Computed values

When Ag2ZnO2 (#15) is calculated with DFT-r2SCAN, the total magnetic moment per atom is 0.0 μ_B/atom.

When CuNiO2 (#12) is calculated with DFT-HSE06, the total magnetic moment per atom is 0.0 μ_B/atom.